First-principles data

Compound & Case & Functional & Remark & Calculated mean energy of the fourth-lowest minority-spin impurity band in the gap (above the valence band edge) [eV] & Calculated bottom of the fourth-lowest minority-spin impurity band in the gap (above the valence band edge) [eV] & Calculated top of the fourth-lowest minority-spin impurity band in the gap (above the valence band edge) [eV] & Filling of the fourth-lowest minority-spin impurity band in the gap [%] & Share on Mn of the fourth-lowest minority-spin impurity band in the gap [%] & Share on Mn's neighbors of the fourth-lowest minority-spin impurity band in the gap [%] \\
\hline
Mn-doped 4H-SiC (P6₃mc, 3.0×10²¹ cm⁻³, 6.25% of C sites substituted) & periodic array of neutral dopants, hexagonal site beside 4 Si, at the undoped r2SCAN lattice, site symmetry m, no SOC & LAK on r2SCAN geometries & not checked against measurements; another form is close in energy, and other methods may prefer it & 1.90 & 1.55 & 2.09 & 100 & 74 & 9.0 \\